DFT results

Hg3SSeTe (Imm2), P substituting for S, 1 in 5; r2SCAN+D3(BJ)-ATM (remark: doubtful); total spin magnetic moment of the cell 0.499 Bohr magnetons; highest spin moment of any atom 0.084 Bohr magnetons